Calculated properties

formula, symmetry, system, functional, remark, result
"indium zinc oxide (amorphous, 2 In per 1 Zn)", -, "In atom (bonded to 5 O; to 6 O without the defect; 2.51 Å from the defect) at an O vacancy (charge +2; the missing O was bonded to 4 In and 1 Zn; nearest metals Zn at 2.3 Å, In at 2.4 Å, In at 2.4 Å, In at 2.5 Å and In at 2.8 Å)", r2SCAN, "not checked against measurements; a learned potential made the glass; includes a lasting rearrangement of the glass; without the cell's charged background, about 0.2 eV higher per unit of positive charge; with the core hole its sign may differ", initial-state indium 1s core-electron binding energy minus its mean value in the film without defects 0.17 eV; initial-state In 1s core-level binding energy shift relative to the same atom in the defect-free structure 0.03 eV
a single Pt adatom at an A step (with a square microfacet) of Zn(0001), -, -, r²SCAN+rVV10, "the adatom is metastable, as it's lower once it enters or rearranges the surface", d_NN(Zn) at the step foot 2.47 Å; q_B at the foot of the step -0.84 e; Hirshfeld local magnetic moment magnitude at the bottom of the step 0.00 μB
"Si₃N₄ (β phase) (101̄0), bare prior to replacing 2 N with 3 O (3.0 per square nanometre)", -, "recoil ejection of Si from the surface, θ = 0° kick along the outward normal to Si, anchored by 2 Si-N and 2 Si-O bonds, 0.88 Å below the highest atom, 1.32 nm² cell, 0 K", r2SCAN, -, "mean silicon-nitrogen bond length to the surface before the kick 1.79 Å; mean silicon-oxygen bond length to the surface before the kick 1.67 Å; Bader charge on the kicked Si atom before the kick 3.09 e; avg. Bader charge (bonded N neighbors, pre-kick) -2.27 e; avg. Bader charge (bonded O neighbors, pre-kick) -1.58 e"
reaction IrCp(CO)2* → IrCp(CO)* + CO* on Ir(111), -, -, optB88-vdW//rev-vdW-DF2, "the same calculation in rev-vdW-DF2 missed its lab check; an adsorbate's ring lies on the surface, and has nearly left its metal", activation barrier relative to the adsorbed reactant 0.27 eV
Mo, "Im3̄m, #229", "cleavage fracture on a (100) plane decorated with In_Mo substitutional defects, 2.52 In atoms/nm² (1 per 4 primitive surface cells), charge-neutral supercell, cleaved between atomic layers 1.58 Å apart", r2SCAN, r2SCAN probably overstates the clean faces' magnetism, unrelaxed W_sep at large separation 6.437 J m-2
single fluorine adatom supported on monolayer PtS₂ in the 1T phase, -, -, transition-state theory on rev-vdW-DF2 with r²SCAN+rVV10's prefactor, the same calculation in r2SCAN+rVV10 missed its lab check on barriers, jump rate per path along the easiest diffusion direction at 25 °C 33000 s⁻¹; jump rate per path along the easiest diffusion direction at 100 °C 1.6e+06 s⁻¹; jump rate per path along the easiest diffusion direction at 250 °C 1.4e+08 s⁻¹; jump rate per path along the easiest diffusion direction at 400 °C 1.7e+09 s⁻¹
ordered Ga₀.₅Al₀.₅Sb, "P4̄m2, #115", "Al-site Na (NaAl), alloy with ordered site occupancies", HSE06, "spin-orbit coupling matters here, and is left out; may be too deep", (-1/0) acceptor level above the valence band 0.15 eV; (-1/0) acceptor level below the conduction band 0.94 eV; (-2/-1) double acceptor level above the valence band 0.53 eV; (-2/-1) double acceptor level below the conduction band 0.56 eV
Si, "P6₃/mmc, #194", "O substituting for Si at the I3-type (T2) stacking fault on the (0001) plane, net charge 0, measured from its energy on the bulk site", r²SCAN (VASP), not checked against measurements, site energy at 1.2 Å from the fault center (hexagonal stacking) 0.044 eV; E_site at d = 2.0 Å from the fault center (cubic layer) 0.009 eV; E_site at d = 4.3 Å from the fault center (cubic layer) 0.014 eV; site energy at 5.1 Å from the fault center (hexagonal stacking) 0.046 eV; site energy at 13.8 Å from the fault center (hexagonal stacking) 0.000 eV
"amorphous mixed oxide of indium, gallium and zinc in the atomic proportions 2:3:1", -, "O atom (bonded to 2 In and 1 Ga; 2.79 Å from the defect) at interstitial H (charge +1; as a hydroxyl; nearest metals Ga at 2.4 Å, Ga at 2.5 Å, Ga at 2.9 Å, Ga at 2.9 Å and In at 3.4 Å)", r2SCAN, such values missed their lab check; a learned potential made the glass, ¹⁷O quadrupolar coupling constant C_Q 4.60 MHz; electric-field-gradient (EFG) asymmetry η 0.74
α-cristobalite SiO2(101) with 4.9 single silanols per nm², -, "band of the bend of OH bonded to Si (mixed with the Si-O stretch of OH bonded to Si; the lower in wavenumber of 2 such; one mode per cell) at the reacting site before the step O-HfCl3* + iPrOH → O-HfCl2(OiPr)* + HCl (earlier: HfCl4 binds at O-H and loses Cl as HCl), 1.6 nm² cell", PBEsol, such values missed their lab check in r2SCAN+rVV10, harmonic vibrational frequency 870 1/cm
pseudomorphic Al0.25Ga0.75N on GaN(0001), -, N atom (bonded to 4 Ga at 1.93 to 1.97 Å; 4.2 Å from the defect's centre; 1.6 Å into the GaN from the interface at the Ga face (0001) of GaN) at an N vacancy with added H (charge 0; 0.9 Å into the GaN from the interface at the Ga face (0001) of GaN) in a stack, PBEsol ΔSCF on HSE06 geometries, atoms' shifts narrowly missed their lab check; one small model of the interface; the alloy is an ordered stand-in, ΔE_B(N 1s) relative to the same atom in the defect-free system -0.23 eV; initial-state contribution to the N 1s core-level shift relative to the same atom without the defect -0.14 eV; final-state (screening) contribution to the N 1s binding energy shift relative to the same atom in the defect-free structure -0.09 eV
"(0001) face of wurtzite-structure ZnO after hydroxylation, carrying 5.6 OH bridges per nm²", -, "surface Zn atom (bonded to 4 O; 1.3 Å below the adsorbate-free surface's top heavy atom; one of 4 alike) beside intact adsorbed HfCp(NMe2)3, areal coverage of 0.92 per square nanometer", r²SCAN ΔSCF on r²SCAN+rVV10 geometries, "its lab check passed, but had no case like this; the slab has an unscreened polarization field; partly dissociated, with a bond stretched by over 18%; the slab's own field lowers the top's lines by roughly 0.2 eV against the substrate's; a bond of the surface opens; less sure, as electrons probably drifted into a level that the hole pulls down", binding energy offset of the zinc 2p3/2 photoemission peak from the substrate's own peak 0.49 eV
bixbyite In2O3, Ia-3, "N on O's site next to Zn on In's site, charge +1, spin 1/2, on the In site with 6 O at a mean 2.19 Å, about C1 symmetry, nucleus: O with 1 Zn at 2.02 Å and 3 In at 2.13 to 2.24 Å, 3.16 Å from the atom with the most spin", r²SCAN on HSE06 geometries, -, ¹⁷O NQCC -1.97 MHz; integrated spin magnetization in the atom's Voronoi volume 0.024 electrons
zircon-type ZrSiO₄, -, "O-site N (NO), under the most favourable growth conditions for the dopant, Δμ_N = -1.03 eV and Δμ_O = -3.85 eV relative to the elemental phases", r²SCAN with HSE06 band edges, an unsure finite-size correction; not checked against measurements, ΔE_f(q = +5) with the Fermi energy at the VBM -3.74 eV; ΔE_f(q = +4) with the Fermi energy at the VBM -3.34 eV
perovskite BaTiO₃ with Ba partly replaced by 1 Bi and 1 K in 8 formula units, -, "most favorable arrangement found, cell and ions relaxed, space group Cm (No. 8), referred to pseudo-cubic axes a ≤ b ≤ c", r²SCAN+rVV10, not checked against measurements; functionals give different space groups; includes local shifts around the defects, mean Ti polar displacement along the a axis 0.007 Å; average Ti polar off-centering along b 0.007 Å; average c-axis polar displacement of titanium atoms 0.225 Å
"N/TiC(100) (single adatom, bare surface)", -, -, r²SCAN+rVV10, -, "nearest-neighbour distance to C at the preferred adsorption site 1.21 Å; height above the topmost atom of the clean surface at the most stable adsorption site 1.36 Å; Bader charge at the most stable site -1.40 e; adatom local spin magnetic moment, magnitude, by Hirshfeld analysis at the energetically most favorable site 0.00 μB"
"hydroxylated hexagonal La2O3(0001), with 10.0 OH per nm²", -, "reaction O-H* + InMe3 → O-InMe2* + CH4 (first ligand exchange), 1.20 nm² cell", HSE06-D3(BJ)//r²SCAN+rVV10, not checked against measurements, "adsorption energy of the reactant before it reacts (negative values mean binding) -1.75 eV; energy of reaction from isolated reactants to isolated products, at the best site identified -2.16 eV"
Mg3CdTe4, P-43m, "interstitial As, an ordered alloy", r²SCAN+rVV10, the spin is unsure; a lower state may be missing; the guest may have taken a host atom's site, number of unpaired electrons (q = +3) 0.0
zinc-blende ZnSe, "F4̄3m, #216", "Zn-site Al paired with a Zn-site vacancy (AlZn–VZn), charge -1, atom: Al with 4 Se at 2.35 to 2.43 Å, part of the defect", r²SCAN ΔSCF, "such values missed their lab check, which had only other elements", "Al 2p XPS chemical shift vs. Al on the Zn site (q = +1) -0.80 eV; initial-state term of ΔE_B(Al 2p) (reference: Al on the Zn site, defect charge +1) -0.81 eV; final-state contribution to the Al 2p core-level shift relative to Al on the Zn site in charge state +1 0.01 eV"
Zn_Sn–V_S complex in free-standing monolayer 1T-SnS₂, -, -, r²SCAN+rVV10, the same atoms are lower as another defect; one charge is never the lowest in HSE06 (negative U); an unsure charge correction; such values missed their lab check, (+1/+2) double donor level above the valence band 0.21 eV; (+1/+2) double donor level below the conduction band 1.74 eV; CTL (+2/+1) w.r.t. vacuum -6.90 eV
a single W adatom on two layers of pseudomorphic Nb on Ta(110), -, -, PBEsol, not checked against measurements; the added element's arrangement is assumed, "surface migration energy by the hopping mechanism, easiest direction 0.540 eV"
amorphous Ga-Zn oxide (Ga:Zn = 5:1), -, "O atom (bonded to 3 Ga; 3.92 Å from the defect) at an O vacancy holding two H (charge 0; as two H on metals; the missing O was bonded to 3 Ga; nearest metals Ga at 1.9 Å, Ga at 2.1 Å, Ga at 2.6 Å, Ga at 3.0 Å and Ga at 3.4 Å)", LAK on r²SCAN geometries, such values missed their lab check; a learned potential made the glass, ¹⁷O quadrupolar coupling constant C_Q 5.20 MHz
Pd2 Si1, "P6̄2m, #189", "Sb in solid solution, chemical-potential range limited by precipitation of the pure elements or by vacancies forming spontaneously, without other compounds as competing phases", r2SCAN, this method missed its lab check; this route is in doubt, "equilibrium activation energy Q for diffusion via Pd vacancies in the Pd-rich limit, measured from its lowest-energy site 5.72 eV; activation energy for Pd-vacancy-mediated diffusion at equilibrium under Si-rich conditions, referenced to the most stable site 1.56 eV"
zinc-blende InSb, -, In-site Pd (PdIn), HSE06, this charge state isn't settled, minimum Pd–Sb interatomic distance in charge state -1 2.59 Å; magnitude of the Pd displacement from its lattice site for defect charge -1 0.03 Å
gaseous HfCl3(NSi2H6), -, name: trichloro(disilylamido)hafnium, G0W0@ωB97X-D3(BJ)//ωB97X-D3(BJ), not checked against measurements, "binding energy of the occupied level numbered 13 from the HOMO, degenerate sets counted once 17.7 eV; binding energy of the occupied level numbered 14 from the HOMO, degenerate sets counted once 19.2 eV; binding energy of the occupied level numbered 15 from the HOMO, degenerate sets counted once 24.5 eV; binding energy of the occupied level numbered 16 from the HOMO, degenerate sets counted once 24.7 eV; binding energy of the occupied level numbered 17 from the HOMO, degenerate sets counted once 25.7 eV"
amorphous Ga-Zn oxide (Ga:Zn = 1:1), -, hydroxyl's O at an O vacancy holding two H (charge +2), HSE06 on r²SCAN geometries, such values missed their lab check; a learned potential made the glass; some sites include a lasting rearrangement of the glass, site-averaged magnitude of C_Q for ¹⁷O (8 sites) 6.54 MHz; smallest absolute ¹⁷O quadrupole coupling constant C_Q among 8 sites 4.83 MHz; highest absolute value of C_Q(¹⁷O) across 8 sites 7.68 MHz; spread (1 s.d.) in the absolute value of the nuclear quadrupole coupling constant C_Q of ¹⁷O among 8 sites 1.03 MHz; average of abs(C_Q) for oxygen-17 over the 3 sites where it is bound to 2 Ga 7.50 MHz; average of abs(C_Q) for oxygen-17 over the 3 sites where it is bound to 3 Zn 5.48 MHz
"amorphous mixed oxide of indium, gallium and zinc in the atomic proportions 4:1:1", -, "In atom (bonded to 6 O at 2.07 to 2.61 Å), quenched structure 6, no defects", r²SCAN with semicore states, "such values missed their lab check, which had only other elements; a learned potential made the glass", ¹¹⁵In NMR quadrupolar coupling parameter C_Q -388 MHz
CH₂C(O)CHC(O)O* + O* → CHC(O)CHC(O)O* + OH* on Rh(100), -, -, rev-vdW-DF2, -, "C-H separation at the saddle point for the dissociating bond 1.53 Å; H–O distance in the transition state, forming bond 1.16 Å; ν‡ (magnitude of the imaginary frequency, fixed slab) 1177 1/cm; net adsorbate charge at the transition state from Bader analysis -1.78 e; zero-point vibrational energy correction to the forward reaction barrier -0.15 eV"
SiO₂-covered Si(001), -, "O atom (bonded to 2 Si at 1.64 to 1.65 Å with an angle of 153°; 3.9 Å from the defect's centre; 0.3 Å into the Si from the interface) at a Si dangling bond (backed by three Si, a model of the Pb1 centre) with added S (charge 0; spin moment 1 μB; 0.3 Å into the Si from the interface) in a stack", r²SCAN ΔSCF on HSE06 geometries, atoms' shifts narrowly missed their lab check; one small model of the interface; the mean of any spin-split line; includes this model's interface dipole, "O 1s BE shift (reference: mean peak position inside the amorphous SiO₂, defect absent) -1.38 eV"
Al1 Ni1, "Pm3̄m, #221", "copper atoms randomly occupying nickel lattice sites, 25.0 defects per 100 lattice sites, i.e. 50% of the Ni sublattice", LDA on PBEsol geometries, -, density of states at the Fermi level 0.22 states/(eV atom)
CH₂OH(ads) on Ru(0001) at a preadsorbed dmpd coverage of 1.3 nm⁻², -, "1.59 nm² cell, dmpd: 2,4-dimethylpentadienyl", rev-vdW-DF2, this method missed its lab check on clean surfaces, formation energy w.r.t. CH₄(g) + H₂O(g) + H₂(g) 0.89 eV
ordered Mg₀.₅Zn₀.₅Se, "P4̄m2, #115", "interstitial W atom (Wᵢ), alloy with ordered site occupancies", r²SCAN+rVV10 with HSE06 band edges, "a lower state may be missing; spin-orbit coupling matters here, and is left out; less sure for a partly filled d or f shell; a charge may not be stable; the host's gap may be too narrow", (0/+1) donor level above the valence band 2.56 eV; (0/+1) donor level below the conduction band 0.38 eV; (-1/0) acceptor level above the valence band 2.80 eV; (-1/0) acceptor level below the conduction band 0.14 eV